Computed values

At the r²SCAN+rVV10 level, the reaction [C8H11O2Si]* + Mo(CO)6 → [C8H11O2Si]Mo(CO)5* + CO at a full inhibitor layer of trimethoxy(phenyl)silane (bound by SiPh(OMe)3 + H* → SiC8H11O2* + CH4O; 2.1 per nm²) on a-SiO2 (4.1 OH/nm²) (cell footprint 1.45 nm²) (remark: one patch of a glass that a learned potential made; the slab has a lower form) shows a net Bader charge of the reacting O atom at the TS of -1.41 e, a net Bader charge of the reacting Mo atom at the TS of 1.44 e and a net Bader charge of the reacting C atom at the TS of 1.16 e.
According to r²SCAN+rVV10, the reaction O-[C3H9Si]* + GaCl3 → O-GaCl2* + [C3H9Si]Cl at a full inhibitor layer of (dimethylamino)trimethylsilane (bound by SiMe3(NMe2) + H* → SiC3H9* + C2H7N; 2.7 per nm²) on a-Al2O3 (7.2 OH/nm²) (cell footprint 1.11 nm²) (remark: one patch of a glass that a learned potential made; the slab has a lower form) has a net Bader charge of the reacting O atom at the TS of -1.47 e, a net Bader charge of the reacting Si atom at the TS of 2.89 e, a net Bader charge of the reacting Ga atom at the TS of 1.73 e and a net Bader charge of the reacting Cl atom at the TS of -0.67 e.